Simulation summary

According to HSE06, In substituting for Ga (site 2 of 2) in Rh4CuZnGa2 (space group P4/mmm) (1 in 8) has a density of states within about 0.4 eV of the Fermi energy of 0.355 states/eV per atom.
At the TASK level, orthorhombic In2SeS (space group Pmn21) shows a reciprocal of the direction-averaged inverse hole effective mass of 0.453 m₀.
According to SOGGA, a neutral Ti monovacancy (V_Ti) in tetragonal Ga4Nb2Ti (space group I4/mmm) (28 atoms per supercell) has a density of states within about 0.4 eV of the Fermi energy of 0.481 states/eV per atom.
At the PBEsol level, the (100) surface of RbNaO (space group P4/nmm) (4.0 Å film) shows a γ_surf of 0.15 J m⁻².